Computed values

Calculations on Mg3P2O8 (Cmce) (+1% equibiaxial strain in (001)) with HSE06+BSE yield a binding energy of the lowest zero-momentum exciton of 0.884 eV and a n(589 nm) with excitonic effects of 1.706. Experimentally, unstrained Mg3P2O8 (farringtonite, P21/c) has a refractive index of 1.544 (at 589 nm, middle principal value).
With HSE06+BSE, we obtain for TlIF6 (R-3m) (fixed CsIF6 cell) a binding energy of the lowest zero-momentum exciton of 1.843 eV, an optical gap (lowest bright exciton) of 3.038 eV, a strong optical absorption onset E_onset at 10 μm⁻¹ of 2.929 eV, a reflectance at 589 nm of 8.674 % and a RI at 589 nm of 1.835.
With HSE06+BSE, we obtain for pyrite-type MgO2 a binding energy of the lowest zero-momentum exciton of 3.454 eV and a n(589 nm) with excitonic effects of 1.764.
Calculations on Na2SeCl2Br4 (I4/m) with HSE06+BSE yield a binding energy of the lowest zero-momentum exciton of 1.244 eV and an optical gap (lowest bright exciton) of 2.389 eV.
Calculations on NaLiHfTeO6 (R3) with HSE06+BSE yield a binding energy of the lowest zero-momentum exciton of 1.120 eV, an optical gap (lowest bright exciton) of 3.986 eV, a reflectance at 589 nm of 10.41 % and a RI at 589 nm of 1.953.
Calculations on C8H10 (P21/c) with HSE06+BSE yield a binding energy of the lowest zero-momentum exciton of 2.060 eV, an optical gap (lowest bright exciton) of 4.588 eV and a n(589 nm) with excitonic effects of 1.778.
Calculations on Sr3V2O8 (R-3m) (-1.5% uniaxial strain along [1-100]) with HSE06+BSE yield a binding energy of the lowest zero-momentum exciton of 1.910 eV, an optical gap (lowest bright exciton) of 3.927 eV and a n(589 nm) with excitonic effects of 2.028.
With HSE06+BSE, we obtain for NaBrF2 (R-3m) (-2.4% equibiaxial strain in (0001)) a binding energy of the lowest zero-momentum exciton of 2.511 eV.